| formula | space group | case | method | remark | result |
|---|---|---|---|---|---|
| MgAg2In | Fm-3m | - | r2SCAN | - | electron-phonon coupling strength λ 0.328; average distance an electron travels between collisions at room temperature 21.54 nm |
| LiMgPdSn | F-43m | - | r2SCAN | - | electron-phonon coupling strength λ 0.304; average distance an electron travels between collisions at room temperature 15.16 nm |
| AuPd3 | Pmm2 | - | PBEsol | - | electron-phonon coupling strength λ 0.380; average distance an electron travels between collisions at room temperature 5.487 nm |
| AlAsGaN | R3m | +1.2% shear strain between [0001] and [11-20] | PBEsol | - | electron-phonon coupling strength λ 0.380; average distance an electron travels between collisions at room temperature 7.200 nm |
| LaZr3 | Pmm2 | - | r2SCAN | doubtful | electron-phonon coupling strength λ 1.284; average distance an electron travels between collisions at room temperature 1.285 nm |
| AlGaIr2 | Fm-3m | - | PBEsol | - | electron-phonon coupling strength λ 0.166; average distance an electron travels between collisions at room temperature 34.01 nm |
| As4MoTaW2 | Amm2 | on the lattice of TaW2MoP4 | r2SCAN | - | electron-phonon coupling strength λ 0.260; average distance an electron travels between collisions at room temperature 9.395 nm |
| VMoIrCu | Pmmm | - | r2SCAN | - | electron-phonon coupling strength λ 0.501; average distance an electron travels between collisions at room temperature 5.974 nm |
| C3HfTa2 | Immm | on the lattice of Ta2TiC3 | r2SCAN | - | electron-phonon coupling strength λ 0.560; average distance an electron travels between collisions at room temperature 7.105 nm |
| Zr2PtPd | Cmmm | on the lattice of Ti2PtPd | r2SCAN | - | electron-phonon coupling strength λ 0.521; average distance an electron travels between collisions at room temperature 6.371 nm |
| HfSiTa | Fmmm | on the lattice of TaNbSi | PBEsol | - | electron-phonon coupling strength λ 0.341; average distance an electron travels between collisions at room temperature 6.559 nm |
| V2AlC MAX phase | P63/mmc | -1% biaxial strain in the (10-10) plane | r2SCAN | - | electron-phonon coupling strength λ 0.333; average distance an electron travels between collisions at room temperature 7.301 nm |
| MgPtV6 | Pm-3 | - | r2SCAN | doubtful | electron-phonon coupling strength λ 0.969; average distance an electron travels between collisions at room temperature 1.054 nm |
| AgNiY | Cmcm | - | r2SCAN | - | electron-phonon coupling strength λ 0.295; average distance an electron travels between collisions at room temperature 7.548 nm |
| AlMg6Zn | Amm2 | - | PBEsol | - | electron-phonon coupling strength λ 0.444; average distance an electron travels between collisions at room temperature 10.99 nm |
| BaCa | Pmmn | - | PBEsol | doubtful | electron-phonon coupling strength λ 0.353; average distance an electron travels between collisions at room temperature 4.234 nm |
| RhTi | Cmmm | - | r2SCAN | - | electron-phonon coupling strength λ 0.772; average distance an electron travels between collisions at room temperature 3.317 nm |
| MgTiNi2 | Fm-3m | - | r2SCAN | doubtful: two programs disagree under PBEsol | electron-phonon coupling strength λ 0.366 |
| B4Co2Ta | Immm | - | r2SCAN | - | electron-phonon coupling strength λ 0.155; average distance an electron travels between collisions at room temperature 17.93 nm |
| SnV6W | Pm-3 | - | r2SCAN | - | electron-phonon coupling strength λ 0.465; average distance an electron travels between collisions at room temperature 2.496 nm |
| Nb4CN3 | Pmm2 | - | r2SCAN | - | electron-phonon coupling strength λ 0.240; average distance an electron travels between collisions at room temperature 7.247 nm |
| MoSi2V | Pmm2 | on the lattice of TiMoSi2 | r2SCAN | - | electron-phonon coupling strength λ 0.619; average distance an electron travels between collisions at room temperature 3.660 nm |
| GaIrMo4Nb2 | Pm | - | PBEsol | doubtful | electron-phonon coupling strength λ 1.085; average distance an electron travels between collisions at room temperature 1.089 nm |
| N5TaW4 | Amm2 | - | r2SCAN | - | electron-phonon coupling strength λ 1.546; average distance an electron travels between collisions at room temperature 1.813 nm |